First-principles data

1. (010) monoclinic SnPb<sub>3</sub>Se<sub>2</sub>Te<sub>2</sub> surface in #8, film 11.0 angstroms in thickness: TM electron affinity 3.91 eV
2. triclinic Al<sub>6</sub>Ni<sub>4</sub>PtIr in #1, Ge incorporated on the Al sublattice (site 4 of 6), 1/18 substitution: PBEsol density of states within about 0.4 eV of the Fermi level 0.380 states/eV per atom